DFT results

2H-molybdenum diselenide
functional: PBEsol, with HSE06's band energies
weighted hole mobility μ(m*_DOS/m_e)^(3/2): 130 cm² V⁻¹ s⁻¹
basal-plane hole mobility (tetragonal, trigonal or hexagonal crystal): 180 cm² V⁻¹ s⁻¹